[optB86b-vdW] Ta3CoAu2Zn6 (Cmmm) (remark: not the ground state): magnetic moment = 0.10 μB/atom
[BLYP] Sr2YScPd4Zn4 (#12) (remark: doubtful: it includes the strain energy of another functional's geometry): E_form = -0.75 eV per atom
[DFT (r2SCAN)] K2CrSiO5 (#59): magnetic moment = 0.22 μB/atom
[DFT (r2SCAN)] VFe5Al2 (#166) (remark: doubtful: the cell isn't fully relaxed): mean atomic volume = 11.6 Å3/atom
[DFT (r2SCAN)] YCl3 (#59): electron effective mass m* = 0.99 mₑ
[DFT (r2SCAN)] Ti2Ir2SiGe (#11), at 8 GPa: length of lattice vector a = 6.183 Å, unit-cell parameter b = 3.845 Å, lattice parameter c = 7.239 Å, density = 11.21 g/cm³, ⟨dNN⟩ = 2.458 Å, average Ir-site bond length (12 nearest neighbors) = 2.724 Å
[DFT-PBEsol] Pt10GaPb (#47): theoretical bandgap energy = 0.00 eV
[optPBE-vdW] La2Cr2C3 (C2/m): E_form = -0.29 eV per atom
[r2SCAN+rVV10] Pt3S4 (#12): DOS within ~0.2 eV of EF = 0.392 states/eV per atom
[optB88-vdW] 1T-ZrSe2, at 0.5 GPa: bulk modulus B = 39 GPa
[PET-OMat-S (machine-learned potential)] Hf3Zr2O10 (#166): mean atomic volume = 11.0 Å3/atom
[hybrid DFT (HSE06)] SnS (#221) (remark: doubtful: it includes the strain energy of another functional's geometry): E_form = -0.04 eV per atom; vs experimental value: SnS (Pnma): formation enthalpy -0.5182 eV/atom (298 K)
[PET-MAD-S 1.6+D3(BJ) (machine-learned potential)] Ag2ZnSnSTe3 (#8), +1% biaxial strain in the (001) plane: E_strain = 0.872 meV atom⁻¹, average of the two in-plane principal stresses (tension taken as positive) = 0.455 GPa
[DFT (r2SCAN)] Ba2In2O5 (Ima2), +2% uniaxial strain along [010], other dimensions held (remark: doubtful): hole eff. mass (directional harmonic avg.) = 0.763 mₑ
[hybrid DFT (HSE06)] Mg4Au3Sn (#166), on the lattice of Mg4Au3Ga: theoretical bandgap energy = 0.00 eV
[DFT (r2SCAN)] AsBi (#12) (remark: doubtful: it relaxed to a cell whose proportions differ from the given one's by over 8%): bulk modulus B = 27 GPa
[DFT (r2SCAN)] Ru3Pd3Al5Sn (#35), -0.5% biaxial strain in the (001) plane: mean atomic volume = 14.2 Å3/atom
[DFT (r2SCAN)] YPd5Se (#123), +1.5% uniaxial strain along [001]: DOS within ~0.2 eV of EF = 0.475 states/eV per atom, E_strain = 0.885 meV atom⁻¹, stress along the uniaxial loading direction (positive for tension) = 1.162 GPa
[DFT-PBEsol] Ta3WC3 (#160): DOS within ~0.2 eV of EF = 0.451 states/eV per atom
[DFT (r2SCAN)] BaLaFeSnO6 (#7) (remark: not the ground state): electron effective mass m* = 2.10 mₑ
[DFT (r2SCAN)] CdSiP2 (#122), -0.75% biaxial strain in the (001) plane: electron effective mass m* = 0.34 mₑ
[DFT (r2SCAN)] MgMn6Se5Te2 (#160): highest spin magnetic moment among all atomic sites = 4.502 μ_B
[DFT (r2SCAN)] Cs2Sr2STe2 (C2/m): electron effective mass m* = 0.32 mₑ
[DFT (r2SCAN)] Ag2Sn2SiGeSe8 (C2), -1% biaxial strain in the (010) plane: length of lattice vector a = 8.791 Å, unit-cell parameter b = 10.69 Å, lattice parameter c = 8.742 Å, density = 4.795 g/cm³, ⟨dNN⟩ = 2.427 Å, minimum first-shell distance around Ge = 2.369 Å